Calculated properties

- 4H-SiC in P63mc, Mg on Si's site next to Mg on Si's site, 4H polytype, charge 0, spin 2, on the hexagonal site of Si and the quasi-cubic site of Si, about C1 symmetry, nucleus: C with 3 Si at 1.82 to 1.84 Å and 1 Mg at 2.08 Å, 3.21 Å from the atom with the most spin: r2SCAN on HSE06 geometries (remark: a state with opposed spins is lower; the ground state is unsure) site spin magnetisation (Voronoi-cell integration) 0.195 electrons
- ferroelectric orthorhombic hafnium oxide, N-C pair (N<sub>O</sub>–C<sub>O</sub>), charge 0, spin 1/2, on the O site with 4 Hf at a mean 2.18 Å and the O site with 4 Hf at a mean 2.18 Å, about C1 symmetry, nucleus: Hf with 6 O at 2.02 to 2.25 Å and 1 N at 2.53 Å, 3.6 Å from the atom with the most spin: PBEsol on HSE06 geometries (remark: the electron may be partly the host's own) site spin magnetisation (Voronoi-cell integration) 0.025 electrons